Computed values

Crystal & System & Functional & Remark & Result \\
\hline
NH3 adsorbed on Mo(110) precovered with 4.5 N(CH3)2 per nm² & 1.12 nm² cell & rev-vdW-DF2 & the layer rearranges into a higher form than its reference, and a lower one may exist & smallest bond length between N of the adsorbate and Mo of the surface 2.31 Å; max. N-H bond length (adsorbate) 1.03 Å \\
N(CH₃)₂ bound to the (001) face of β-Mo₂N terminated by both molybdenum and nitrogen & - & rev-vdW-DF2 & - & smallest bond length between N of the adsorbate and Mo of the surface 2.25 Å; max. C-H bond length (adsorbate) 1.11 Å; max. C-N bond length (adsorbate) 1.48 Å \\